Calculated properties

| formula | space group | case | method | remark | result |
|---|---|---|---|---|---|
| sapphire (Al2O3) | - | defect pair of a zinc-for-aluminum substitution and a gallium-for-aluminum substitution | hybrid DFT (HSE06) | - | magnetic moment (q = +1) 2 Bohr magnetons; magnetic moment (q = 0) 1 Bohr magnetons; magnetic moment (q = -1) 0 Bohr magnetons |
| baddeleyite-type HfO2 | - | defect pair of a titanium-for-hafnium substitution and a silicon-for-hafnium substitution | hybrid DFT (HSE06) | - | magnetic moment (q = +1) 1 Bohr magnetons; magnetic moment (q = 0) 0 Bohr magnetons; magnetic moment (q = -1) 1 Bohr magnetons |
| monoclinic ZrO2 | P21/c | Ga on Zr's site | hybrid DFT (HSE06) | the host may rearrange around Ga_Zr(+1) | magnetic moment (q = +1) 2 Bohr magnetons |
| ordered Hf0.5Zr0.5O2 | #7 | defect pair of interstitial hydrogen and a tantalum-for-hafnium substitution, chemically ordered alloy | hybrid DFT (HSE06) | - | magnetic moment (q = +2) 0 Bohr magnetons; magnetic moment (q = 0) 0 Bohr magnetons; magnetic moment (q = -1) 1 Bohr magnetons; magnetic moment (q = -2) 0 Bohr magnetons |